First-principles data

[DFT-LDA] ScInAl2S6 (R3), Hg on the Al site (Hg_{Al}) (site 1 of 2), on 1 of 8 sublattice sites: total spin magnetic moment of the cell = 0.948 μ_B, largest local magnetic moment (spin contribution) = 0.083 μ_B
[PBE+D3(BJ)] ordered AlSe0.25S0.75 (P3m1), Cl on the Se site (Cl_{Se}), on 1 of 4 sublattice sites (remark: doubtful: the moment doesn't fit the electron count, so bands are partly filled on this k-mesh): total spin magnetic moment of the cell = 0.757 μ_B, largest local magnetic moment (spin contribution) = 0.033 μ_B
[r2SCAN meta-GGA] ordered Ba0.5Sr0.5Hf0.5Ti0.5O3 (F-43m), La on the Ba site (La_{Ba}), on 1 of 4 sublattice sites (remark: doubtful): total spin magnetic moment of the cell = 0.234 μ_B, largest local magnetic moment (spin contribution) = 0.036 μ_B
[GGA-PBEsol] chalcopyrite CuInSe2 (I-42d), neutral Cu-on-Se antisite, 32-atom cell (remark: doubtful): total spin magnetic moment of the cell = 0.465 μ_B, largest local magnetic moment (spin contribution) = 0.042 μ_B
[r2SCAN meta-GGA] ordered Hf0.75Zr0.25O2 (P-42m), Y on the Zr site (Y_{Zr}), on 1 of 4 sublattice sites: total spin magnetic moment of the cell = 0.986 μ_B, largest local magnetic moment (spin contribution) = 0.044 μ_B
[PBE+D3(BJ)] ordered CdS0.125Se0.5Te0.375 (P3m1), Au on the Cd site (Au_{Cd}) (site 7 of 8), dopant: Au, 4.17% (remark: doubtful): total spin magnetic moment of the cell = 0.483 μ_B, largest local magnetic moment (spin contribution) = 0.094 μ_B
[PBE+D3] GaAl3O6 (R3), neutral Ga vacancy, 40-atom cell: total spin magnetic moment of the cell = 3 μ_B, largest local magnetic moment (spin contribution) = 0.297 μ_B
[GGA-PBEsol] Ga5AlN6 (P3m1), Si on the Ga site (Si_{Ga}) (site 2 of 5), dopant: Si, 20% (remark: doubtful): total spin magnetic moment of the cell = 0.331 μ_B, largest local magnetic moment (spin contribution) = 0.053 μ_B
[GGA-PBEsol] Hg2Zn4Se5Te (P3m1), Tl on the Hg site (Tl_{Hg}) (next to 4 Se), dopant: Tl, 16.7% (remark: doubtful: the moment doesn't fit the electron count, so bands are partly filled on this k-mesh): total spin magnetic moment of the cell = 0.787 μ_B, largest local magnetic moment (spin contribution) = 0.134 μ_B
[GGA-PBE] HfGe2SiO8 (Cmmm), N on the O site (N_{O}) (next to 2 Ge and 1 Hf), dopant: N, 6.25%: total spin magnetic moment of the cell = 1 μ_B, largest local magnetic moment (spin contribution) = 0.871 μ_B
[GGA-PBEsol] Zr3SiO8 (Cmmm), neutral Zr vacancy (V_{Zr}) (site 1 of 2), 24 atoms/cell: total spin magnetic moment of the cell = 3.926 μ_B, largest local magnetic moment (spin contribution) = 0.497 μ_B
[GGA-PBE] LiF (Fm-3m), Cd substituting for Li, 1 in 16: total spin magnetic moment of the cell = 0.981 μ_B, largest local magnetic moment (spin contribution) = 0.240 μ_B
[r2SCAN meta-GGA] rutile-type MgH2, Cu on the Mg site (Cu_{Mg}), on 1 of 16 sublattice sites: total spin magnetic moment of the cell = 0.999 μ_B, largest local magnetic moment (spin contribution) = 0.420 μ_B
[GGA-PBE] α-cristobalite SiO2, Sb on the Si site (Sb_{Si}), dopant: Sb, 12.5%: total spin magnetic moment of the cell = 1 μ_B, largest local magnetic moment (spin contribution) = 0.203 μ_B
[RPBE] In2Ga3AlN6 (P3m1), Ge substituting for N (site 5 of 6), 4.17% Ge (remark: doubtful): total spin magnetic moment of the cell = 0.071 μ_B, largest local magnetic moment (spin contribution) = 0.024 μ_B
[WC] ordered InAs0.75P0.25 (P-43m), neutral native As interstitial (As_{i}), 32 atoms/cell (remark: doubtful: the moment doesn't fit the electron count, so bands are partly filled on this k-mesh): total spin magnetic moment of the cell = 0.853 μ_B, largest local magnetic moment (spin contribution) = 0.288 μ_B